r²SCAN+rVV10 gives polar orthorhombic (Pca21) HfO2 with Se on 6.25% of the anion sites (relaxed lattice, Hf32O60Se4 simulation cell) an effective number of nearest neighbors of Hf of 6.4, an average bond distance of Hf to its bonded neighbors of 2.142 Å, an effective number of nearest neighbors of O of 3.4, an average bond distance of O to its bonded neighbors of 2.138 Å, an effective number of nearest neighbors of Se of 3.9 and an average bond distance of Se to its bonded neighbors of 2.656 Å.
r²SCAN+rVV10 predicts that substoichiometric polar Pca2_1 HfO2 with uncompensated oxygen vacancies occupying 1.56% of the O sublattice (epitaxial (111) film, in-plane biaxial strain of 0%, Hf32O63 supercell) has an effective number of nearest neighbors of Hf of 6.7, an average bond distance of Hf to its bonded neighbors of 2.130 Å, an effective number of nearest neighbors of O of 3.4 and an average bond distance of O to its bonded neighbors of 2.129 Å.
r²SCAN+rVV10 gives tetragonal Hf0.5Zr0.5O2 (P42/nmc) whose O sites are 1.56% vacant, uncompensated (epitaxially strained to the (111) plane of the polar phase at -2% biaxial strain, in its own lowest-energy orientation, single Hf16Zr16O63 SQS) (remark: the tetragonal cell is distorted, and is tetragonal only on average) an effective number of nearest neighbors of Hf of 6.3, an average bond distance of Hf to its bonded neighbors of 2.121 Å, an effective number of nearest neighbors of Zr of 6.1, an average bond distance of Zr to its bonded neighbors of 2.132 Å, an effective number of nearest neighbors of O of 3.2 and an average bond distance of O to its bonded neighbors of 2.129 Å.
r²SCAN+rVV10 gives the perovskite modification of SrHfO3 (biaxially strained (001) film, ε = +3%, Pnma structure) (remark: not checked against measurements) an effective number of neighbours coordinating hafnium of 5.9, a largest deviation of Hf from its ideal lattice site of 0.00 Å and a largest deviation of O from its ideal lattice site of 0.46 Å.
r²SCAN+rVV10 gives HfO2 in the monoclinic P21/c phase (film constrained in plane to the (001) net of the polar phase, biaxially strained by +1%, in its own energetically favored orientation) an effective number of nearest neighbors of Hf of 6.8, an average bond distance of Hf to its bonded neighbors of 2.134 Å, an effective number of nearest neighbors of O of 3.5 and an average bond distance of O to its bonded neighbors of 2.135 Å.
r²SCAN+rVV10 gives (Zn, Hf)-codoped w-Al0.67Sc0.33N with Zn on 2.08% and Hf on 2.08% of cation sites (no applied stress, one SQS realization with cell contents Al30Sc16HfZnN48) an effective number of nearest neighbors of Hf of 4.1, an average bond distance of Hf to its bonded neighbors of 2.070 Å, an effective number of nearest neighbors of N of 3.8 and an average bond distance of N to its bonded neighbors of 1.951 Å.
r²SCAN+rVV10 gives substoichiometric polar Pca2_1 HfO2 with uncompensated oxygen vacancies occupying 3.12% of the O sublattice (epitaxial (111) film, in-plane biaxial strain of +2%, Hf32O62 supercell) an effective number of nearest neighbors of Hf of 6.5, an average bond distance of Hf to its bonded neighbors of 2.138 Å, an effective number of nearest neighbors of O of 3.4 and an average bond distance of O to its bonded neighbors of 2.138 Å.
r²SCAN+rVV10 predicts that antipolar orthorhombic (Pbca) Hf0.5Zr0.5O2 with S on 3.12% of the anion sites (no applied stress, one SQS realization with cell contents Hf16Zr16O62S2) has an effective number of nearest neighbors of Hf of 6.7, an average bond distance of Hf to its bonded neighbors of 2.142 Å, an effective number of nearest neighbors of Zr of 6.7, an average bond distance of Zr to its bonded neighbors of 2.158 Å, an effective number of nearest neighbors of O of 3.4 and an average bond distance of O to its bonded neighbors of 2.145 Å.
r²SCAN+rVV10 gives tetragonal-phase Hf0.5Zr0.5O2 with space group P42/nmc (epitaxially strained to the (111) plane of the polar phase at +1% biaxial strain, in its own lowest-energy orientation, single Hf16Zr16O64 SQS) an effective number of nearest neighbors of Hf of 6.5, an average bond distance of Hf to its bonded neighbors of 2.138 Å, an effective number of nearest neighbors of Zr of 6.5, an average bond distance of Zr to its bonded neighbors of 2.152 Å, an effective number of nearest neighbors of O of 3.2 and an average bond distance of O to its bonded neighbors of 2.145 Å.
r²SCAN+rVV10 predicts that a perovskite SrHfO3 supercell of 8 formula units with 1 Hf replaced by Sc and another 1 by Ta (lowest-energy arrangement identified, zero stress, space group P-1) (remark: not checked against measurements) has an effective number of neighbours coordinating hafnium of 6, a largest deviation of Hf from its ideal lattice site of 0.00 Å, an average length of the bonds to tantalum of 1.994 Å, a shortest Ta bond length of 1.968 Å, an effective number of neighbours coordinating tantalum of 6 and a largest deviation of Ta from its ideal lattice site of 0.00 Å.
r²SCAN+rVV10 predicts that a rutile cell of 8 TiO2 formula units in which hafnium replaces 1 of the titanium atoms (film orientation: (001), biaxial strain: 0%, SG: C2/m) (remark: not checked against measurements) has an effective number of neighbours coordinating hafnium of 6, a largest deviation of Hf from its ideal lattice site of 0.00 Å and a largest deviation of O from its ideal lattice site of 0.11 Å.
r²SCAN+rVV10 gives tetragonal HfO2 (P42/nmc) doped with nitrogen on 3.12% of the anion sites, charge-balanced by oxygen vacancies on 1.56% of the O sites (relaxed lattice, Hf32O61N2 simulation cell) (remark: the tetragonal cell is distorted, and is tetragonal only on average; the atoms moved further after the cell was relaxed, which leaves some stress) an effective number of nearest neighbors of Hf of 6.6, an average bond distance of Hf to its bonded neighbors of 2.135 Å, an effective number of nearest neighbors of O of 3.3, an average bond distance of O to its bonded neighbors of 2.135 Å, an effective number of nearest neighbors of N of 3.9 and an average bond distance of N to its bonded neighbors of 2.141 Å.